Li2MgC2O6 [R-3] was studied in rSCAN, where its volume per atom equals 9 Å³ per atom.